With LAK on r2SCAN geometries, we obtain for a Zn atom (bonded to 4 O at 1.97 to 2.06 Å) in a-InGaZnO4 model prepared by cooling at 270 K/ps (pristine structure from quench run 4) (remark: such values missed their lab check; a learned potential made the glass) a quadrupole coupling C_Q of ⁶⁷Zn of 17.5 MHz.
Calculations on a Zn atom (bonded to 5 O; to 4 O without the defect; 3.57 Å from the defect) at an O vacancy (charge +2; the missing O was bonded to 2 In, 1 Ga and 1 Zn; nearest metals In at 2.2 Å, Ga at 2.3 Å, In at 2.3 Å, Zn at 2.9 Å and Zn at 3.4 Å) in amorphous indium gallium zinc oxide with an atomic ratio of In:Ga:Zn = 2:1:3 with r²SCAN (remark: such values missed their lab check; a learned potential made the glass; includes a lasting rearrangement of the glass) yield a quadrupole coupling C_Q of ⁶⁷Zn of -32.5 MHz and a field-gradient asymmetry η of 0.39.
Calculations on a Zn atom (bonded to 5 O and 1 H; to 5 O without the defect; 1.86 Å from the defect) at interstitial H (charge -1; as H on metal; nearest metals Zn at 1.7 Å, Zn at 1.9 Å, In at 2.2 Å, Zn at 2.7 Å and Ga at 3.5 Å) in amorphous indium gallium zinc oxide with an atomic ratio of In:Ga:Zn = 1:1:2 with r²SCAN (remark: such values missed their lab check; a learned potential made the glass; usually not the lowest form at this charge) yield a quadrupole coupling C_Q of ⁶⁷Zn of 21.3 MHz and a field-gradient asymmetry η of 0.82.
With r²SCAN, we obtain for a Zn atom (bonded to 4 O at 1.94 to 2.02 Å) (the highest in coupling of 3 such) in amorphous In-Zn mixed oxide with a molar In-to-Zn ratio of 1:3 (pristine structure from quench run 4) (remark: such values missed their lab check; a learned potential made the glass) a quadrupole coupling C_Q of ⁶⁷Zn of 22.1 MHz and a field-gradient asymmetry η of 0.68.
Calculations on a Zn atom (bonded to 4 O; 3.88 Å from the defect) at an O vacancy (charge 0; the missing O was bonded to 4 Zn; nearest metals Zn at 1.4 Å, Zn at 1.7 Å, Zn at 2.1 Å, Zn at 2.5 Å and Zn at 3.6 Å) in amorphous In-Zn mixed oxide with a molar In-to-Zn ratio of 1:5 with r²SCAN (remark: such values missed their lab check; a learned potential made the glass; the sign means little, as η is near 1) yield a quadrupole coupling C_Q of ⁶⁷Zn of -8.3 MHz and a field-gradient asymmetry η of 0.92.
With HSE06 on r2SCAN geometries, we obtain for a Zn atom (bonded to 4 O; 2.67 Å from the defect) at an O vacancy holding one H (charge +1; as H on metal; the missing O was bonded to 2 In and 1 Ga; nearest metals Ga at 1.7 Å, In at 2.2 Å, In at 2.3 Å, Zn at 2.7 Å and Zn at 3.5 Å) in amorphous In-Ga-Zn oxide (In:Ga:Zn = 4:2:3) (remark: such values missed their lab check; a learned potential made the glass) a quadrupole coupling C_Q of ⁶⁷Zn of 19.8 MHz.
Calculations on a Zn atom (bonded to 4 O; 3.67 Å from the defect) at interstitial H (charge -1; as a hydroxyl; nearest metals Zn at 2.3 Å, Zn at 2.4 Å, Ga at 2.6 Å, Ga at 2.6 Å and Ga at 2.9 Å) in amorphous Ga-Zn mixed oxide with a molar Ga-to-Zn ratio of 1:2 with LAK on r2SCAN geometries (remark: such values missed their lab check; a learned potential made the glass; metals trap two of the electrons, and in HSE06 such forms are almost never as stable as charge +1; the sign means little, as η is near 1) yield a quadrupole coupling C_Q of ⁶⁷Zn of 8.4 MHz.
Calculations on a Zn atom (bonded to 4 O at 1.88 to 2.24 Å) in amorphous indium gallium zinc oxide with an atomic ratio of In:Ga:Zn = 2:1:1 (pristine structure from quench run 6) with r²SCAN (remark: such values missed their lab check; a learned potential made the glass) yield a quadrupole coupling C_Q of ⁶⁷Zn of 36.0 MHz and a field-gradient asymmetry η of 0.53.
Calculations on a Zn atom (bonded to 4 O at 1.86 to 2.03 Å) in amorphous indium gallium zinc oxide with an atomic ratio of In:Ga:Zn = 1:1:4 (pristine structure from quench run 2) with r²SCAN (remark: such values missed their lab check; a learned potential made the glass) yield a quadrupole coupling C_Q of ⁶⁷Zn of -22.4 MHz and a field-gradient asymmetry η of 0.66.
With HSE06 on r2SCAN geometries, we obtain for a Zn atom (bonded to 4 O; 3.71 Å from the defect) at an O vacancy holding one H (charge +1; as H on metal; the missing O was bonded to 2 Ga and 1 Zn; nearest metals Zn at 1.9 Å, Ga at 2.1 Å, Ga at 2.2 Å, Ga at 3.2 Å and Zn at 3.2 Å) in amorphous Ga-Zn mixed oxide with a molar Ga-to-Zn ratio of 1:1 (remark: such values missed their lab check; a learned potential made the glass) a quadrupole coupling C_Q of ⁶⁷Zn of 21.7 MHz.
Calculations on a Zn atom (neighbours O at 1.91, 2.04 and 2.04 Å; H at 1.71 Å; nearest metal Zn at 2.78 Å; 1.71 Å from the defect) at an O vacancy holding two H (charge +2; as one H on metal and a hydroxyl; the missing O was bonded to 1 In, 1 Ga and 2 Zn; nearest metals Zn at 1.8 Å, Zn at 2.0 Å, Ga at 2.2 Å, In at 2.9 Å and Zn at 3.3 Å) in amorphous indium gallium zinc oxide with an atomic ratio of In:Ga:Zn = 2:1:2 with HSE06 on r2SCAN geometries (remark: such values missed their lab check; a learned potential made the glass) yield a quadrupole coupling C_Q of ⁶⁷Zn of 21.7 MHz and a field-gradient asymmetry η of 0.71.
Calculations on a Zn atom (bonded to 4 O at 1.89 to 2.02 Å) in amorphous indium gallium zinc oxide with an atomic ratio of In:Ga:Zn = 3:1:2 (pristine structure from quench run 2) with r²SCAN (remark: such values missed their lab check; a learned potential made the glass) yield a quadrupole coupling C_Q of ⁶⁷Zn of 17.6 MHz and a field-gradient asymmetry η of 0.25.
Calculations on a Zn atom (neighbours O at 1.92, 1.97 and 1.99 Å; H at 1.79 Å; nearest metal Zn at 2.88 Å; 1.79 Å from the defect) at an O vacancy holding one H (charge +1; as H on metal; the missing O was bonded to 1 In and 2 Zn; nearest metals Zn at 1.9 Å, In at 2.1 Å, Zn at 2.4 Å, Zn at 3.0 Å and Zn at 3.0 Å) in amorphous indium gallium zinc oxide with an atomic ratio of In:Ga:Zn = 1:3:6 with r²SCAN (remark: such values missed their lab check; a learned potential made the glass) yield a quadrupole coupling C_Q of ⁶⁷Zn of 21.4 MHz and a field-gradient asymmetry η of 0.74.
With HSE06 on r2SCAN geometries, we obtain for a Zn atom (bonded to 4 O at 1.97 to 2.04 Å) (the higher in coupling of 2 such) in amorphous In-Zn mixed oxide with a molar In-to-Zn ratio of 1:2 (pristine structure from quench run 2) (remark: such values missed their lab check; a learned potential made the glass) a quadrupole coupling C_Q of ⁶⁷Zn of 10.5 MHz.
Calculations on a Zn atom (bonded to 4 O; 3.56 Å from the defect) at an O vacancy holding two H (charge 0; as two H on metals; the missing O was bonded to 2 Ga and 1 Zn; nearest metals Ga at 1.9 Å, Ga at 2.0 Å, Zn at 2.2 Å, Ga at 3.1 Å and Ga at 3.2 Å) in amorphous In-Ga-Zn oxide (In:Ga:Zn = 1:3:2) with HSE06 on r2SCAN geometries (remark: such values missed their lab check; a learned potential made the glass) yield a quadrupole coupling C_Q of ⁶⁷Zn of -34.1 MHz.
With HSE06 on r2SCAN geometries, we obtain for a Zn atom (bonded to 5 O at 1.98 to 2.18 Å) in amorphous indium gallium zinc oxide with an atomic ratio of In:Ga:Zn = 2:2:1 (pristine structure from quench run 8) (remark: such values missed their lab check; a learned potential made the glass) a quadrupole coupling C_Q of ⁶⁷Zn of -22.6 MHz.